DFT results

Q: What does DFT (r2SCAN) give for the (111) surface of TaCo₂Ge (I4/mmm)?
A: The WF is 4.25 eV.

Q: What does DFT (r2SCAN) give for the (001) surface of CsPt2Ge2 (Fmmm)?
A: The WF is 0.91 eV.

Task: estimate the DFT (r2SCAN) result for the (101) surface of Sn₃Cu₂Mn₂ (Pnma).
Answer: WF 4.54 eV

Q: What does DFT (r2SCAN) give for the (102) surface of chalcopyrite-type CuPN₂?
A: The WF is 5.51 eV.

Q: What does DFT (r2SCAN) give for the (111) surface of AlPt₅Zr (P4/mmm)?
A: The WF is 4.85 eV.

Task: estimate the DFT (r2SCAN) result for the (100) surface of RhAl (P213).
Answer: WF 4.72 eV

Task: estimate the DFT (r2SCAN) result for the (121) surface of RaNi2P4 (Immm) (no spin).
Answer: WF 3.69 eV

Task: estimate the DFT (r2SCAN) result for the (210) surface of TiNiGe (Pnma) (no spin).
Answer: WF 4.58 eV